Within PBE, silica in P6222 (-0.5% strain applied along the [0001] axis) (remark: doubtful) is found to have a m_h* (harmonic average over directions) of 2.936 mₑ.

NaLiTaNbO6 in R3 (+3.6% strain along the [0001] axis, no transverse cell relaxation) was studied in PBE (remark: doubtful), where its m_h* (harmonic average over directions) equals 3.663 mₑ.

Within PBEsol, ordered Sn0.5Si0.5O2 in P21 ([100]–[010] shear strain: +3.6%) (remark: doubtful) is found to have a m_h* (harmonic average over directions) of 4.325 mₑ.

Within PBEsol, InGaAl2O6 in R3 ((0001) in-plane biaxial strain of +0.75%) is found to have a m_h* (harmonic average over directions) of 2.518 mₑ, an elastic strain energy of 1.410 meV/atom and an average in-plane stress (tensile positive) of 3.384 GPa.

CaTi2GeO6 in Fm-3m was studied in LDA (remark: doubtful), where its m_h* (harmonic average over directions) equals 1.242 mₑ.

Within PBE, TiSiC2 in Cm (-1.6% biaxial strain in the (001) plane) is found to have a m_h* (harmonic average over directions) of 0.882 mₑ, an elastic strain energy of 6.427 meV/atom and an average in-plane stress (tensile positive) of -5.502 GPa.

Within PBE, SrCaHf2O6 in P4/mmm (remark: doubtful) is found to have a m_h* (harmonic average over directions) of 1.287 mₑ.

Within r2SCAN+rVV10, WMoS3Se in Cm (+1.5% biaxial strain parallel to (100), zero out-of-plane strain) is found to have a m_h* (harmonic average over directions) of 0.713 mₑ.

KCuO in I4/mmm was studied in r2SCAN+D3(BJ)-ATM+SOC (remark: doubtful), where its m_h* (harmonic average over directions) equals 4.681 mₑ.

InGaAl5As7 in Cm (-2% strain applied along the [010] axis) was studied in PBE, where its m_h* (harmonic average over directions) equals 0.187 mₑ, its elastic strain energy equals 3.134 meV/atom and its uniaxial stress (+ tensile, − compressive) equals -2.056 GPa.

Within PBEsol, CaBe2N2 in P-3m1 is found to have a m_h* (harmonic average over directions) of 0.550 mₑ, a Hill shear modulus of 146.1 GPa, a modulus of elasticity (Hill average) of 338.4 GPa, a C11 of 325.1 GPa and a C12 of 55.13 GPa.

thenardite (sodium sulphate) in Fddd ((001) in-plane biaxial strain of +1.5%) was studied in RPBE (remark: doubtful), where its m_h* (harmonic average over directions) equals 6.088 mₑ.